| formula | space group | system | functional | remark | result |
|---|---|---|---|---|---|
| Zr4Cu | C2/m | - | vdW-DF-cx | - | DOS near EF (about ±0.2 eV) 1.078 states/eV per atom |
| alpha-CrSr₂O₄ | No. 139 | spins parallel | HSE06 hybrid DFT | - | magnetic moment 0.29 μB per atom |
| Sc₄ZrFe₅ intermetallic | No. 123 | - | HSE06 hybrid DFT | doubtful: it relaxed to a cell whose proportions differ from the given one's by over 8% | volume 18.6 Å³ per atom |
| Al5InP2As4 | P3m1 | - | DFT (PBEsol) | - | onset energy of strong light absorption (abs. coeff. 10/μm) 2.530 eV; reflectance (589 nm) 33.86 %; refractive index at 589 nm 3.777; extinction coefficient at 589 nm 0.147; refractive index at 193 nm 1.120; extinction coefficient at 193 nm 2.591 |